formula	symmetry	functional	result
ZrSn(BO3)2	R-3	DFT-r2SCAN	energy of formation -2.62 eV per atom
RbHgSeBr	C222_1	r²SCAN+rVV10	density-of-states mass of the electrons 0.48 mₑ; electron mass in the lightest direction 0.31 mₑ; electron mass in the heaviest direction 2.30 mₑ; electrons' distance to the next band at their edge 1.21 eV; density-of-states mass of the holes 2.06 mₑ; hole mass in the lightest direction 0.95 mₑ
CaH2	Fm-3m	DFT-r2SCAN	net moment 0.00 μB per atom
NiCu5Al6	P-3m1	DFT-r2SCAN	volume 12.7 Å³ per atom
SrSiH	Cmcm	DFT-r2SCAN	energy of formation -0.48 eV per atom
LaPtAs	I4_1md	DFT-r2SCAN	density 9.95 g/cm³; cohesive energy 5.61 eV/atom; states at Fermi level 0.415 per eV per atom
ScWC2	R-3m	DFT-r2SCAN	density 9.46 g/cm³; energy above competing phases -18 meV/atom; cohesive energy 7.28 eV/atom; states at Fermi level 0.40 per eV per atom
CaIn7N2	P-3m1	r²SCAN+rVV10, from the Fermi surface	mean plasma frequency 4.43 eV
Pd5InSi	P4/mmm	DFT-r2SCAN	resistivity at 300 K 7.7 μΩ cm
BaAl4O7	P-31c	r²SCAN+rVV10	volume 11.5 Å³ per atom
CaPbClF3	P4/nmm	vdW-DF3-opt2	net moment 0.00 μB per atom
Tl3(OH)2Cl	Cm	vdW-DF-cx	density 7.56 g/cm³